r²SCAN+D3(BJ) run on PbH3Br [Cmc21] finished: hole conductivity effective mass (directional harmonic mean) = 1.146 m0
LAK run on SnSeO5 [C2/c], at 6 gigapascals finished: average electron effective mass = 0.42 m0
MN12-SX run on tricopper germanide [Pm-3m] finished: calculated electronic band gap = 0.00 eV
DFT-PBEsol run on MnCo6Ga6 [Immm] finished: D(E) averaged from about 0.4 eV below to about 0.4 eV above EF = 1.050 states/eV per atom, electron spin polarization in an energy window around EF = -57.98 %, maximum site-projected spin moment = 3.428 Bohr magnetons
HISS run on full-Heusler MnRu2Sb finished: bulk modulus B0 = 221 GPa
optPBE-vdW run on ZrIrCuIn [F-43m] finished: heat of formation = -0.43 eV atom⁻¹
HSE06+D3 run on C26H8F4N4S2 [P21/c] finished: shortest N–X distance (X in the first shell) = 1.156 angstrom, maximum first-shell N–neighbour separation r_max = 1.156 angstrom
M06 run on HfPtSSe3 [Cm] finished: calculated direct gap Eg,dir = 2.728 eV, median optical transition energy E_med = 5.180 eV
HSE06@PBE run on SnGe2SiO8 [Cmmm], -0.8% uniaxial strain along [010] finished: calculated electronic band gap = 3.81 eV
rVV10 run on MgAgZn2Se4 [P1] finished: calculated electronic band gap = 0.00 eV
MACE-MPA-0 (machine-learned potential) run on Ba2Cu3 [R-3m] finished: heat of formation = 0.04 eV atom⁻¹
DFT (LDA) run on TaNb2CN2 [P3m1] (remark: doubtful: it includes the strain energy of another functional's geometry) finished: heat of formation = -1.31 eV atom⁻¹